Crystal & Space group & Case & Theory & Result & measured \\
\hline
AgCrTiS$_4$ & No. 10 & - & DFT-PBE & total magnetic moment per atom 0.42 Bohr magnetons per atom & - \\
lithium hafnate & No. 12 & - & DFT (LDA) & static k value 16.3 & - \\
KLaZr2O6 & Pmma & +1.5% biaxial strain in the (001) plane & DFT-PBE & E$_{strain}$ 4.941 meV per atom; direction-averaged in-plane stress σ$_{ip}$ (positive for tension) 3.885 GPa & - \\
TiSe2 & - & sheet, +1.5% biaxial strain in its plane & DFT-PBE & electronic density of states near the Fermi level (within about 0.2 eV) 0.268 states/eV per atom & - \\
Mg5CuO6 & Cmmm & at 5 GPa & DFT-PBEsol & total magnetic moment per atom 0.04 Bohr magnetons per atom & - \\
Nb2MoN3 & P-6m2 & - & DFT-PBEsol & ρ 8.617 g/cc; mean nearest-neighbour (NN) spacing 2.192 Å; cell parameter a 2.912 Å; unit-cell parameter c 8.497 Å; avg. NN distance at the Nb site (6 neighbors) 2.209 Å & - \\
VWS2Se2 & P-6m2 & - & optB88-vdW & electronic density of states near the Fermi level (within about 0.2 eV) 0.396 states/eV per atom; spin polarization near the Fermi level -46.66 %; highest spin moment of any atom 0.710 μB & - \\
cubic potassium bismuthide & No. 225 & - & SevenNet-0 (machine-learned potential) & E$_f$ -0.35 eV/atom & K3Bi (Na3Bi type, P63/mmc): formation enthalpy -54.1 kcal/mol (298 K) \\